Simulation summary

* PtCoW (Imm2, #44), +2% axial strain along [010] at fixed cross-section: DFT (r2SCAN) (remark: without LO-TO splitting) highest phonon wavenumber at q = 0 (without LO–TO splitting) 224 cm-1
* Au₃Cd₂Si (R-3m, #166): DFT-PBEsol (remark: without LO-TO splitting) highest phonon wavenumber at q = 0 (without LO–TO splitting) 327 cm-1
* In₂Au₃Ni (P-3m1, #164): DFT (r2SCAN) (remark: without LO-TO splitting) highest phonon wavenumber at q = 0 (without LO–TO splitting) 164 cm-1
* Sn₃Zn₄GeN₈ (P1, #1), at 5 GPa: DFT (r2SCAN) (remark: without LO-TO splitting) highest phonon wavenumber at q = 0 (without LO–TO splitting) 732 cm-1
* K2TlCl3 (Immm), +1.5% biaxial strain in the (100) plane: hybrid DFT (HSE06) (remark: without LO-TO splitting) highest phonon wavenumber at q = 0 (without LO–TO splitting) 134 cm-1
* Zr₂S (P-3m1, #164): GFN1-xTB (tight binding) (remark: without LO-TO splitting) highest phonon wavenumber at q = 0 (without LO–TO splitting) 160 cm-1
* La₄O (Pm-3m, #221): HISS (remark: without LO-TO splitting) highest phonon wavenumber at q = 0 (without LO–TO splitting) 232 cm-1
* Mg₂S₃O (P2₁, #4): DFT-PBEsol (remark: without LO-TO splitting) highest phonon wavenumber at q = 0 (without LO–TO splitting) 622 cm-1
* ZnBe₃SeTe₃ (Pm, #6), -1% biaxial strain parallel to (100): DFT-PBEsol (remark: without LO-TO splitting) highest phonon wavenumber at q = 0 (without LO–TO splitting) 531 cm-1
* ordered W₀.₂₅Mo₀.₇₅Se₂ (P-6m2, #187): r2SCAN+D3(BJ) (remark: without LO-TO splitting) highest phonon wavenumber at q = 0 (without LO–TO splitting) 357 cm-1
* Ag2ZrCl6 (R-3): DFT (r2SCAN) (remark: without LO-TO splitting) highest phonon wavenumber at q = 0 (without LO–TO splitting) 322 cm-1
* PtCd2 (Fm-3m): DFT (LDA) (remark: without LO-TO splitting) highest phonon wavenumber at q = 0 (without LO–TO splitting) 154 cm-1
* NbTiGe (I4/mmm): DFT-PBEsol (remark: without LO-TO splitting) highest phonon wavenumber at q = 0 (without LO–TO splitting) 378 cm-1
* Sn3Ge3Se2Te4 (Cm): r2SCAN+rVV10 (remark: doubtful: the cell's symmetry or starting geometry may have kept it from a lower structure; without LO-TO splitting) highest phonon wavenumber at q = 0 (without LO–TO splitting) 174 cm-1
* pyrite-type MgO₂: optB88-vdW (remark: without LO-TO splitting) highest phonon wavenumber at q = 0 (without LO–TO splitting) 852 cm-1
* LaBaNaBr₆ (P3, #143): hybrid DFT (HSE06) (remark: without LO-TO splitting) highest phonon wavenumber at q = 0 (without LO–TO splitting) 140 cm-1